PET-OMat-S (machine-learned potential) predicts that a Zn dopant on an Al site in 2H-AuAlO2 (P63/mmc) (1 in every 8 substituted) has an energy of substitution of 4.25 eV.
PET-OMat-S (machine-learned potential) predicts that a Ge dopant on a B site in B2S2Te (I41md) (1 in every 12 substituted) has an energy of substitution of 0.74 eV.
PET-OMat-S (machine-learned potential) predicts that a Sn dopant on a Sb site in a sheet of ScSbSeTe2 (1 in every 7 substituted) has an energy of substitution of -0.66 eV.
PBE predicts that a N dopant on an O site (site 1 of 3) in KLaTa2O6 (Cmmm) (1 in every 18 substituted) (remark: doubtful: it includes the strain energy of another functional's geometry) has an energy of substitution of 2.06 eV.
SevenNet-l3i5+D3(BJ) (machine-learned potential) predicts that C substituting for N (next to 1 B) in Ca3BN3 (P4/mmm) (1 in 12) has an energy of substitution of 3.44 eV.
PBEsol gives a Fe dopant on a Cu site (next to 8 Al, 5 Cu and 1 Ir) in IrCu5Al6 (Pmmm) (1 in every 10 substituted) an energy of substitution of -0.64 eV.
r2SCAN predicts that an Al dopant on a Si site (next to 4 Hf and 4 Si) in HfSi2 (C2/c) (1 in every 20 substituted) has an energy of substitution of -0.10 eV.
r2SCAN predicts that a S dopant on a N site (site 1 of 3) in ordered Ta0.2Nb0.8N (P-6m2) (1 in every 20 substituted) (remark: doubtful: it includes the strain energy of another functional's geometry) has an energy of substitution of 2.22 eV.
PET-MAD-S 1.6 (machine-learned potential) predicts that a Cl dopant on a Se site in HfTeSe (P3m1) (1 in every 9 substituted) (remark: doubtful: it includes the strain energy of another functional's geometry) has an energy of substitution of -0.40 eV.
SevenNet-l3i5 (machine-learned potential) predicts that a N dopant on an O site (next to 1 Al and 1 Ta) in Pb2AlTaO6 (P4/mmm) (1 in every 18 substituted) has an energy of substitution of 4.49 eV.
PBEsol gives a Cl dopant on an O site in SrBi2O6 (P-31m) (1 in every 18 substituted) an energy of substitution of 0.85 eV.
PBE gives Cl substituting for Se in AgTlSe (Pnma) (1 in 8) an energy of substitution of -0.11 eV.
PBEsol gives a Bi dopant on a Te site (next to 3 Ti) in a sheet of TiPtSe2Te2 (1 in every 8 substituted) an energy of substitution of 0.87 eV.
r2SCAN gives a Zn dopant on a Ga site (site 3 of 3) in ordered Ga0.5Al0.5As (P3m1) (1 in every 9 substituted) (remark: doubtful: it includes the strain energy of another functional's geometry) an energy of substitution of 0.89 eV.
PBE predicts that a Si dopant on an In site (site 1 of 2) in In2GaAs3 (P3m1) (1 in every 8 substituted) (remark: doubtful) has an energy of substitution of 0.82 eV.
PBE+D3 gives an As dopant on a S site (4-fold site) in PbSbS2Br (C2/m) (1 in every 12 substituted) (remark: doubtful: it includes the strain energy of another functional's geometry) an energy of substitution of 1.55 eV.
r2SCAN predicts that a Bi dopant on a S site (site 6 of 8) in NbWMo2S8 (P1) (1 in every 16 substituted) (remark: doubtful: it includes the strain energy of another functional's geometry) has an energy of substitution of 2.20 eV.
PBE gives a Br dopant on a S site (next to 3 Re) in MoRe3S4Te4 (R3m) (1 in every 8 substituted) (remark: doubtful: it includes the strain energy of another functional's geometry) an energy of substitution of 1.75 eV.
LDA gives a Sc dopant on a Mo site in WMoS2Se2 (P3m1) (1 in every 4 substituted) (remark: doubtful: it includes the strain energy of another functional's geometry) an energy of substitution of 0.16 eV.
r2SCAN gives an Al dopant on a Pb site (site 2 of 2) in Pb2SnS3 (P21/m) (1 in every 8 substituted) (remark: doubtful: it includes the strain energy of another functional's geometry) an energy of substitution of -0.06 eV.
rev-vdW-DF2 predicts that a F dopant on a S site (3-fold site) in PbZnS2 (R3m) (1 in every 14 substituted) has an energy of substitution of -0.96 eV.
PET-MAD-S 1.6 (machine-learned potential) gives a Nb dopant on a W site in WReO6 (P4/mmm) (1 in every 4 substituted) an energy of substitution of -0.88 eV.
LDA gives a W dopant on a Zr site in Zr3O (P6322) (1 in every 18 substituted) (remark: doubtful: it includes the strain energy of another functional's geometry) an energy of substitution of 1.86 eV.
PET-OMat-S (machine-learned potential) predicts that a Bi dopant on a Hf site in monoclinic HfO2 (1 in every 8 substituted) has an energy of substitution of 8.42 eV.
MACE-MPA-0+D3(BJ) (machine-learned potential) predicts that an As dopant on a C site in Na2PdC2 (P-3m1) (1 in every 12 substituted) has an energy of substitution of 1.52 eV.
PBE+D3(BJ) predicts that a C dopant on a N site (site 2 of 4) in InGa5N6 (R3) (1 in every 12 substituted) (remark: doubtful: it includes the strain energy of another functional's geometry) has an energy of substitution of 3.28 eV.
r2SCAN gives Cu substituting for Ni in Sr2NiMoO6 (I4/m) (1 in 4) (remark: doubtful: it includes the strain energy of another functional's geometry) an energy of substitution of 1.46 eV.
r2SCAN gives a Fe dopant on a Re site in ThReB4 (Cmmm) (1 in every 4 substituted) an energy of substitution of 0.35 eV.
PET-OMat-S (machine-learned potential) predicts that an Al dopant on a Zn site (site 2 of 2) in ordered Cd0.5Zn0.5Te (P1) (1 in every 8 substituted) has an energy of substitution of 0.42 eV.
PET-OMAD-S (machine-learned potential) predicts that a Li dopant on a Ge site (site 1 of 3) in ordered Sn0.25Ge0.75C (Pm) (1 in every 12 substituted) has an energy of substitution of 1.23 eV.
PET-MAD-S 1.6 (machine-learned potential) gives a Zr dopant on a La site in LaB6 (Pm-3m) (1 in every 8 substituted) an energy of substitution of 3.09 eV.
PBE gives a Sb dopant on a Ge site in GeSi5 (P-1) (1 in every 4 substituted) an energy of substitution of 0.92 eV.